Calculated properties

zinc-blende InAs (F-43m), H on As's site, neutral, H relaxed off the site, like an interstitial beside a vacancy by r²SCAN -> off-center displacement of H 1.38 Å